First-principles data

## the gas-phase dissociation SeCl(OiPr) → Se(OiPr) + Cl
B2GP-PLYP-D3(BJ)//ωB97X-D3(BJ) results
remark: not checked against measurements
dissociation energy at 0 K: 2.55 eV

## dissociation of GeHI₃ into GeI₃ and H in the gas phase
B2GP-PLYP-D3(BJ)//ωB97X-D3(BJ) results
remark: not checked against measurements
dissociation energy at 0 K: 2.87 eV

## the gas-phase dissociation Si(CH2tBu)Cl3 → SiCl3 + CH2tBu
r²SCAN-D4//ωB97X-D3(BJ) results
remark: not checked against measurements
dissociation energy at 0 K: 3.49 eV

## dissociation of SiHF₂Cl into SiHFCl and F in the gas phase
CCSD(T)//ωB97X-D3(BJ) results
remark: not checked against measurements
dissociation energy at 0 K: 6.89 eV